K2RbSc3Se6 in Cm / PET-MAD-S 1.6+D3(BJ) (machine-learned potential) / modulus of rigidity (Hill average) 28.31 GPa / VRH Young's modulus 69.63 GPa / Poisson's ratio (Voigt–Reuss–Hill average) 0.230 / isotropic aggregate V_P 4.453 km/s / transverse sound velocity v_t of the polycrystalline aggregate 2.637 km/s / θ_D from elastic constants 292.6 K
Hf4PtAg in P4/mmm / hybrid DFT (HSE06) (remark: without LO-TO splitting) / top zone-centre optical mode 176 cm^-1
Sr3CaN2Br2 in R-3m / DFT-PBEsol (remark: doubtful) / average ε_∞ 5.456 / long-wavelength refractive index n_∞ averaged over polarisation directions 2.336
Mg4PtAu3Sb4 in P-43m / DFT (LDA) / volume per atom 21.2 Å3/atom
Lu2S2Te in P-3m1 / DFT (r2SCAN) / formation enthalpy -2.03 eV/atom
Y4Hf3ZrSb4 in C2/m / GAM / density of states within about 0.4 eV of the Fermi energy 0.886 states/eV per atom / ΔH_mix relative to YZrSb (I4/mmm) and YHfSb (I4/mmm) -1.161 meV atom⁻¹
BaMgSO in Cmcm / DFT (r2SCAN) / B_0 60 GPa
ScCuAl2 in P4/mmm / DFT-PBEsol / density of states within about 0.2 eV of the Fermi energy 0.517 states/eV per atom / mean Fermi speed 5.541 10⁵ m/s / modulus of rigidity (Hill average) 65.30 GPa / VRH Young's modulus 160.4 GPa / elastic stiffness c11 165.4 GPa / elastic stiffness c12 68.28 GPa
MgScIrPt in P4mm / DFT-PBEsol (remark: without LO-TO splitting) / top zone-centre optical mode 364 cm^-1
Hf2Sn2PtS10 in P-3m1 / r2SCAN+rVV10 / density 5.608 g/cm³ / average nearest-neighbor distance ⟨d_NN⟩ 2.521 Å / a 3.621 Å / lattice parameter c 28.94 Å / mean distance between the hafnium site and the 6 closest atoms 2.540 Å
Ag2ScAlO4 in P-3m1, periodic 1/1 multilayer / DFT-PBEsol / electron effective mass 0.49 m_0
Zn4SSeTe2 in R3m / Stillinger-Weber (force field) / lowest Γ-point phonon frequency excluding acoustic modes (imaginary reported as negative) 48.79 cm^-1
Sc3AgIn2 in P4/mmm / DFT-PBEsol / formation enthalpy -0.44 eV/atom
LiY2AuO2Te2 in P-4m2, [100] axis strained uniaxially by +0.8% / DFT-PBEsol / lowest Γ-point phonon frequency excluding acoustic modes (imaginary reported as negative) 37.79 cm^-1
Y2PtAg in Amm2 / DFT-PBEsol / density of states within about 0.2 eV of the Fermi energy 0.627 states/eV per atom / mean Fermi speed 4.281 10⁵ m/s / modulus of rigidity (Hill average) 28.02 GPa / VRH Young's modulus 76.30 GPa / isotropically averaged Drude plasma energy 3.991 eV / mean ρ_0 × λ over crystal directions 15.99 10⁻¹⁶ Ω m²
YGa3Al2 in P-3m1 / MACE-MPA-0 (machine-learned potential) (remark: without LO-TO splitting) / top zone-centre optical mode 242 cm^-1